Calculated properties

Calculations on sulfur on the oxygen site next to an oxygen vacancy in monoclinic hafnium(IV) oxide (P2₁/c) (on the O site with 3 Hf neighbours at a mean 2.08 Å and the O site with 3 Hf neighbours at a mean 2.08 Å, net spin 1 μB at charge +3 and 0 μB at charge +2, in a metastable form at charge +3) with DD-r²SCAN + one-dimensional multiphonon theory with HSE06 coupling (remark: it has rearranged away from the named sites; one charge is never the lowest (negative U); the host also self-traps holes; from an extrapolated curve; other routes probably dominate; the repulsion is overstated; depends on where the coupling is taken; such values missed their lab check badly, and real capture can be far faster) yield a direct multiphonon hole capture cross-section at 300 K, charge state +2 of 1.5e-21 cm². With r²SCAN + one-dimensional multiphonon theory with HSE06 coupling, we obtain for scandium on the silicon site next to a silicon vacancy in 4H-carborundum (on the hexagonal site of Si and the quasi-cubic site of Si, net spin 2 μB at charge -1 and 3 μB at charge -2, in a metastable form at charge -1) (remark: the same atoms are lower as another defect; may be a broken-symmetry spin state; the spin is unsure; the pair isn't bound at some charges; other routes probably dominate; such values missed their lab check badly, and real capture can be far faster) a σ_n (direct multiphonon, 300 K, q = -1) of 6.7e-24 cm² and a direct multiphonon hole capture cross-section at 300 K, charge state -2 of 5.7e-20 cm². With HISS + one-dimensional multiphonon theory with HSE06 coupling, we obtain for osmium on the aluminum site in wurtzite aluminium nitride (P6₃mc) (net spin 3 μB at charge -2 and 2 μB at charge -3) (remark: depends on where the coupling is taken; such values missed their lab check badly, and real capture can be far faster) a σ_n (direct multiphonon, 300 K, q = -2) of 9.9e-20 cm². Calculations on a substitutional aluminum impurity next to a substitutional boron impurity in diamond cubic elemental silicon (net spin 1 μB at charge -1 and 0 μB at charge -2) with DD-r²SCAN + one-dimensional multiphonon theory with HSE06 coupling (remark: the pair isn't bound at some charges; from an extrapolated curve; other routes probably dominate; such values missed their lab check badly, and real capture can be far faster) yield a direct multiphonon hole capture cross-section at 300 K, charge state -2 of 1.6e-15 cm². Calculations on bismuth on the silicon site in disilicon dinitride oxide (Cmc2₁) (net spin 0 μB at charge +1 and 1 μB at charge 0) with HSE06 + one-dimensional multiphonon theory (remark: such values missed their lab check badly, and real capture can be far faster) yield a direct multiphonon hole capture cross-section at 300 K, charge state 0 of 3.2e-17 cm², a direct multiphonon hole capture cross-section at 150 K, charge state 0 of 2.5e-17 cm², a direct multiphonon hole capture cross-section at 450 K, charge state 0 of 4.5e-17 cm², a nonradiative hole capture coefficient at 300 K, direct multiphonon emission, for a centre initially in charge state 0 of 2.5e-10 cm³/s and an apparent activation energy E_σ for hole capture at charge 0, from the cross-section near 300 K of 0.02 eV. With HISS + one-dimensional multiphonon theory with HSE06 coupling, we obtain for nitrogen on the oxygen site next to a zinc-on-gallium antisite defect in indium gallium zinc oxide (P2/m) (with its cations ordered, on the O site with 2 Ga + 2 Zn neighbours at a mean 1.99 Å, net spin 2 μB at charge +2 and 1 μB at charge +1, in a metastable form at charge +1) (remark: one charge is never the lowest (negative U); other routes probably dominate; such values missed their lab check badly, and real capture can be far faster) a σ_n (direct multiphonon, 300 K, q = +2) of 1.8e-16 cm². With HISS + one-dimensional multiphonon theory with HSE06 coupling, we obtain for carbon on the aluminum site next to an oxygen vacancy in alpha-aluminum(III) oxide (net spin 0 μB at charge +3 and 1 μB at charge +2, in a metastable form at charge +3) (remark: one charge is never the lowest (negative U); from an extrapolated curve; other routes probably dominate; such values missed their lab check badly, and real capture can be far faster) a σ_n (direct multiphonon, 300 K, q = +3) of 1.2e-22 cm². With HISS + one-dimensional multiphonon theory with HSE06 coupling, we obtain for yttrium on the titanium site in rutile (titanium(IV) oxide) (net spin 1 μB at charge 0 and 0 μB at charge -1) (remark: depends on the cell's size; other routes probably dominate; such values missed their lab check badly, and real capture can be far faster) a σ_n (direct multiphonon, 300 K, q = 0) of 1.6e-23 cm².